HfIr2Ga [I4/mmm], -1.6% biaxial strain in the (001) plane / TM / density of states within about 0.2 eV of the Fermi level 0.259 states/eV per atom / mean Fermi velocity 8.376 10⁵ m/s
MgAgSn2 [P4/mmm] / r²SCAN / density of states within about 0.2 eV of the Fermi level 0.329 states/eV per atom / mean Fermi velocity 11.03 10⁵ m/s / Drude plasma energy (mean over directions) 8.315 eV / Drude plasma energy (in the basal plane) 8.620 eV / Drude plasma energy (along c) 7.668 eV / resistivity times mean free path, ρλ (mean over directions) 9.514 10⁻¹⁶ Ω m²
Mg2NiN2 [C2/m] / vdW-DF-cx / density of states within about 0.2 eV of the Fermi level 0.215 states/eV per atom
ZrAgInAl [Pmmm] / optB88-vdW / density of states within about 0.2 eV of the Fermi level 0.378 states/eV per atom / mean Fermi velocity 5.656 10⁵ m/s
Hf2MnIr [Fm-3m] / HSE / density of states within about 0.2 eV of the Fermi level 0.108 states/eV per atom
Lu2Ni2Ga [Immm] / LDA+U+SOC / density of states within about 0.2 eV of the Fermi level 0.634 states/eV per atom
Zr2VC2N [I4/mmm], in the unit cell of Zr2TaC2N / DFT-LDA / density of states within about 0.2 eV of the Fermi level 0.629 states/eV per atom / spin polarisation near the Fermi level 13.41 % / largest spin moment on one atom 0.173 μB
TaTiC2 [Pmmn] / rSCAN / density of states within about 0.2 eV of the Fermi level 0.274 states/eV per atom
MoPtNi2 [Pmm2] / HSE / density of states within about 0.2 eV of the Fermi level 0.445 states/eV per atom / mean Fermi velocity 5.561 10⁵ m/s
In2GaAsBi2 [Imm2] / r²SCAN+D3(BJ) / density of states within about 0.2 eV of the Fermi level 0.064 states/eV per atom
MoAl [P63/mmc] / MS2 / density of states within about 0.2 eV of the Fermi level 0.618 states/eV per atom / mean Fermi velocity 6.138 10⁵ m/s
Sr2NiCu [R3m] / DFT-LDA / density of states within about 0.2 eV of the Fermi level 0.742 states/eV per atom
CaScGe2 [Amm2] / GGA-PBEsol / density of states within about 0.2 eV of the Fermi level 0.601 states/eV per atom / mean Fermi velocity 3.635 10⁵ m/s / shear modulus (Hill average) 47.49 GPa / Young's modulus (Hill average) 116.2 GPa / Drude plasma energy (mean over directions) 3.393 eV / resistivity times mean free path, ρλ (mean over directions) 17.51 10⁻¹⁶ Ω m²
V2Se [P4/nmm], in the unit cell of Ta2Se / SCAN+rVV10 / density of states within about 0.2 eV of the Fermi level 0.856 states/eV per atom
NbTe2 [R3m] / optB88-vdW / density of states within about 0.2 eV of the Fermi level 1.029 states/eV per atom / mean Fermi velocity 2.403 10⁵ m/s
SrRu2GeAs [I4mm], +1% biaxial strain in the (001) plane / DFT-LDA / density of states within about 0.2 eV of the Fermi level 0.471 states/eV per atom / energy relative to the unstrained cell 2.752 meV/atom / mean in-plane stress, positive in tension 2.450 GPa
Ta3Nb4 [I4/mmm], -1.5% biaxial strain in the (110) plane / GGA-PBEsol / density of states within about 0.2 eV of the Fermi level 1.448 states/eV per atom / energy relative to the unstrained cell 5.420 meV/atom / mean in-plane stress, positive in tension -3.422 GPa
Ca3Ag2 [P-3m1] / WC / density of states within about 0.2 eV of the Fermi level 0.848 states/eV per atom
TiCuZnAl [F-43m], in the unit cell of TiPdZnAl / OFR2 / density of states within about 0.2 eV of the Fermi level 0.507 states/eV per atom / mean Fermi velocity 3.525 10⁵ m/s
Mg4AuIn [I422] / LDA (VWN) / density of states within about 0.2 eV of the Fermi level 0.370 states/eV per atom
TaNbMo2C3 [R3m] / r²SCAN / density of states within about 0.2 eV of the Fermi level 0.453 states/eV per atom
Zr3VN2 [Amm2] / TPSS / density of states within about 0.2 eV of the Fermi level 0.563 states/eV per atom
VMo3 [Fm-3m] / WC / density of states within about 0.2 eV of the Fermi level 0.549 states/eV per atom / mean Fermi velocity 6.404 10⁵ m/s
Pt3Ir3GeSi2 [P-62m] / r²SCAN / density of states within about 0.2 eV of the Fermi level 0.619 states/eV per atom